| formula | symmetry | theory | result |
|---|---|---|---|
| lanthanum zirconium nitride (LaZr3N4) | P63/mmc | r²SCAN | absorptive part of the interband relative permittivity at 0.5 eV 101; absorptive part of the interband relative permittivity at 0.75 eV 29; absorptive part of the interband relative permittivity at 1 eV 15; absorptive part of the interband relative permittivity at 1.25 eV 13; absorptive part of the interband relative permittivity at 1.5 eV 8.7; absorptive part of the interband relative permittivity at 2 eV 2.1 |
| Mg-Ag-Sn compound Mg2AgSn | P4/mmm | r²SCAN | absorptive part of the interband relative permittivity at 3 eV 9.0; absorptive part of the interband relative permittivity at 5 eV 2.3 |
| calcium magnesium copper germanide (CaMg2Cu2Ge2) | R-3m | r²SCAN | absorptive part of the interband relative permittivity at 0.5 eV 7.5; absorptive part of the interband relative permittivity at 0.75 eV 3.3; absorptive part of the interband relative permittivity at 1 eV 1.2; absorptive part of the interband relative permittivity at 1.25 eV 3.3; absorptive part of the interband relative permittivity at 1.5 eV 9.9; absorptive part of the interband relative permittivity at 2 eV 15 |
| Zr-Ru-Ga compound ZrRuGa | P-62m | r²SCAN | absorptive part of the interband relative permittivity at 0.5 eV 8.6; absorptive part of the interband relative permittivity at 0.75 eV 12; absorptive part of the interband relative permittivity at 1 eV 27; absorptive part of the interband relative permittivity at 1.25 eV 34; absorptive part of the interband relative permittivity at 1.5 eV 30; absorptive part of the interband relative permittivity at 2 eV 22 |
| Sr-Ir-Pd-Ga compound SrIrPd2Ga4 | R-3m | r²SCAN | absorptive part of the interband relative permittivity at 0.5 eV 24; absorptive part of the interband relative permittivity at 0.75 eV 27; absorptive part of the interband relative permittivity at 1 eV 21; absorptive part of the interband relative permittivity at 1.25 eV 15; absorptive part of the interband relative permittivity at 1.5 eV 23; absorptive part of the interband relative permittivity at 2 eV 12 |
| La-Ir-Au compound La4Ir2Au5 | P2/m | r²SCAN | absorptive part of the interband relative permittivity at 0.5 eV 63; absorptive part of the interband relative permittivity at 0.75 eV 36; absorptive part of the interband relative permittivity at 1 eV 30; absorptive part of the interband relative permittivity at 1.25 eV 25; absorptive part of the interband relative permittivity at 1.5 eV 22; absorptive part of the interband relative permittivity at 2 eV 16 |
| manganese rhodium arsenide (MnRhAs2) | P-3m1 | r²SCAN | absorptive part of the interband relative permittivity at 0.5 eV 41; absorptive part of the interband relative permittivity at 0.75 eV 37; absorptive part of the interband relative permittivity at 1 eV 31; absorptive part of the interband relative permittivity at 1.25 eV 24; absorptive part of the interband relative permittivity at 1.5 eV 20; absorptive part of the interband relative permittivity at 2 eV 16 |
| Rh-Ir compound Rh7Ir2 | P-31m | r²SCAN | absorptive part of the interband relative permittivity at 0.5 eV 142; absorptive part of the interband relative permittivity at 0.75 eV 77; absorptive part of the interband relative permittivity at 1 eV 57; absorptive part of the interband relative permittivity at 1.25 eV 51; absorptive part of the interband relative permittivity at 1.5 eV 48; absorptive part of the interband relative permittivity at 2 eV 35 |
| hcp elemental silver | - | r²SCAN | absorptive part of the interband relative permittivity at 3 eV 0.51; absorptive part of the interband relative permittivity at 5 eV 3.8 |
| La-Ni-Sn compound La3Ni3Sn | P63/m | r²SCAN | absorptive part of the interband relative permittivity at 3 eV 12; absorptive part of the interband relative permittivity at 5 eV 7.5 |
| Ca-Mg-Au compound Ca4MgAu | C2/c | r²SCAN | absorptive part of the interband relative permittivity at 3 eV 2.3; absorptive part of the interband relative permittivity at 5 eV 3.2 |
| Ti-Pt compound TiPt7 | I4/mmm | r²SCAN | absorptive part of the interband relative permittivity at 0.5 eV 105; absorptive part of the interband relative permittivity at 0.75 eV 97; absorptive part of the interband relative permittivity at 1 eV 72; absorptive part of the interband relative permittivity at 1.25 eV 60; absorptive part of the interband relative permittivity at 1.5 eV 54; absorptive part of the interband relative permittivity at 2 eV 31 |
| Y3Al | P63/mmc | r²SCAN | absorptive part of the interband relative permittivity at 3 eV 11; absorptive part of the interband relative permittivity at 5 eV 6.8 |
| Hf-Pt compound Hf3Pt4 | R-3 | r²SCAN | absorptive part of the interband relative permittivity at 0.5 eV 74; absorptive part of the interband relative permittivity at 0.75 eV 56; absorptive part of the interband relative permittivity at 1 eV 40; absorptive part of the interband relative permittivity at 1.25 eV 29; absorptive part of the interband relative permittivity at 1.5 eV 25; absorptive part of the interband relative permittivity at 2 eV 20 |
| MgSc2Ta3N6 | C2/m | r²SCAN | absorptive part of the interband relative permittivity at 0.5 eV 12; absorptive part of the interband relative permittivity at 0.75 eV 43; absorptive part of the interband relative permittivity at 1 eV 31; absorptive part of the interband relative permittivity at 1.25 eV 25; absorptive part of the interband relative permittivity at 1.5 eV 28; absorptive part of the interband relative permittivity at 2 eV 13 |
| strontium rhodium zinc germanide (SrRhZnGe2) | I-4m2 | r²SCAN | absorptive part of the interband relative permittivity at 3 eV 12; absorptive part of the interband relative permittivity at 5 eV 7.6 |
| U-Pb compound UPb3 | Pm-3m | r²SCAN | absorptive part of the interband relative permittivity at 0.5 eV 114; absorptive part of the interband relative permittivity at 0.75 eV 65; absorptive part of the interband relative permittivity at 1 eV 52; absorptive part of the interband relative permittivity at 1.25 eV 36; absorptive part of the interband relative permittivity at 1.5 eV 33; absorptive part of the interband relative permittivity at 2 eV 23 |
| Am-Cr-Ga compound Am2CrGa6 | Fm-3m | r²SCAN | absorptive part of the interband relative permittivity at 0.5 eV 76; absorptive part of the interband relative permittivity at 0.75 eV 30; absorptive part of the interband relative permittivity at 1 eV 26; absorptive part of the interband relative permittivity at 1.25 eV 28; absorptive part of the interband relative permittivity at 1.5 eV 28; absorptive part of the interband relative permittivity at 2 eV 23 |
| strontium gallium zirconium nitride (SrGaZr2N4) | Cmcm | r²SCAN | absorptive part of the interband relative permittivity at 0.5 eV 4.6; absorptive part of the interband relative permittivity at 0.75 eV 2.3; absorptive part of the interband relative permittivity at 1 eV 1.5; absorptive part of the interband relative permittivity at 1.25 eV 1.0; absorptive part of the interband relative permittivity at 1.5 eV 0.84; absorptive part of the interband relative permittivity at 2 eV 2.4 |
| Ca4Ag5Zn2 | P2/m | r²SCAN | absorptive part of the interband relative permittivity at 3 eV 3.9; absorptive part of the interband relative permittivity at 5 eV 3.1 |
| V-Pd-Pt compound V2PdPt | P4/mmm | r²SCAN | absorptive part of the interband relative permittivity at 3 eV 19; absorptive part of the interband relative permittivity at 5 eV 8.8 |
| yttrium magnesium selenide (YMgSe2) | R3m | r²SCAN | absorptive part of the interband relative permittivity at 0.5 eV 0.00; absorptive part of the interband relative permittivity at 0.75 eV 0.00; absorptive part of the interband relative permittivity at 1 eV 0.00; absorptive part of the interband relative permittivity at 1.25 eV 0.44; absorptive part of the interband relative permittivity at 1.5 eV 5.9; absorptive part of the interband relative permittivity at 2 eV 4.6 |
| Sr2RhN | P4/mmm | r²SCAN+rVV10 | absorptive part of the interband relative permittivity at 3 eV 4.0; absorptive part of the interband relative permittivity at 5 eV 2.8 |
| LaPdSn2 | P21/m | r²SCAN | absorptive part of the interband relative permittivity at 3 eV 14; absorptive part of the interband relative permittivity at 5 eV 8.6 |
| Ca-Ag-Au compound Ca4Ag2Au5 | P2/m | r²SCAN | absorptive part of the interband relative permittivity at 3 eV 5.5; absorptive part of the interband relative permittivity at 5 eV 5.0 |
| vanadium nickel germanide (VNi6Ge) | P4/mmm | r²SCAN | absorptive part of the interband relative permittivity at 3 eV 15; absorptive part of the interband relative permittivity at 5 eV 7.3 |
| scandium platinum aluminum germanide (Sc3PtAl3Ge2) | P-62m | r²SCAN | absorptive part of the interband relative permittivity at 0.5 eV 22; absorptive part of the interband relative permittivity at 0.75 eV 13; absorptive part of the interband relative permittivity at 1 eV 16; absorptive part of the interband relative permittivity at 1.25 eV 22; absorptive part of the interband relative permittivity at 1.5 eV 19; absorptive part of the interband relative permittivity at 2 eV 21 |
| Zr3N2 | R-3m | r²SCAN | absorptive part of the interband relative permittivity at 0.5 eV 56; absorptive part of the interband relative permittivity at 0.75 eV 46; absorptive part of the interband relative permittivity at 1 eV 37; absorptive part of the interband relative permittivity at 1.25 eV 34; absorptive part of the interband relative permittivity at 1.5 eV 25; absorptive part of the interband relative permittivity at 2 eV 16 |
| TbNi4P2 | P42/mnm | r²SCAN | absorptive part of the interband relative permittivity at 0.5 eV 106; absorptive part of the interband relative permittivity at 0.75 eV 51; absorptive part of the interband relative permittivity at 1 eV 29; absorptive part of the interband relative permittivity at 1.25 eV 25; absorptive part of the interband relative permittivity at 1.5 eV 20; absorptive part of the interband relative permittivity at 2 eV 14 |
| Ca2N2Br | C2/c | r²SCAN | absorptive part of the interband relative permittivity at 0.5 eV 3.8; absorptive part of the interband relative permittivity at 0.75 eV 2.3; absorptive part of the interband relative permittivity at 1 eV 0.99; absorptive part of the interband relative permittivity at 1.25 eV 0.56; absorptive part of the interband relative permittivity at 1.5 eV 0.46; absorptive part of the interband relative permittivity at 2 eV 0.00 |
| Mg4IrPt2 | R-3m | r²SCAN | absorptive part of the interband relative permittivity at 0.5 eV 66; absorptive part of the interband relative permittivity at 0.75 eV 55; absorptive part of the interband relative permittivity at 1 eV 46; absorptive part of the interband relative permittivity at 1.25 eV 33; absorptive part of the interband relative permittivity at 1.5 eV 28; absorptive part of the interband relative permittivity at 2 eV 17 |
| Sc-Mg-Au compound ScMg3Au12 | P4/mmm | r²SCAN | absorptive part of the interband relative permittivity at 0.5 eV 106; absorptive part of the interband relative permittivity at 0.75 eV 48; absorptive part of the interband relative permittivity at 1 eV 31; absorptive part of the interband relative permittivity at 1.25 eV 19; absorptive part of the interband relative permittivity at 1.5 eV 14; absorptive part of the interband relative permittivity at 2 eV 8.4 |